First-principles data

Compound  Case  Theory  Remark  net Rh loading per cycle at T = 100 °C [atoms/nm²]  net Rh loading per cycle at T = 200 °C [atoms/nm²]  net Rh loading per cycle at T = 300 °C [atoms/nm²]  net Rh loading per cycle at T = 400 °C [atoms/nm²]
thermal ALD of Rh on Rh(111) using CpRh(C2H4)2 followed by NH3  doses: 10 Pa for 2 s then 100 Pa for 10 s, with 5 s purges  a mean-field microkinetic model on RPBE//rev-vdW-DF2 (worse than guessing on published processes)  this model missed its lab check; the model has no sink for the precursor's carbon, so any that stays limits growth; no growth of Rh; that may be false, as this functional puts deposition too far uphill  0.00  0.00  0.00  0.00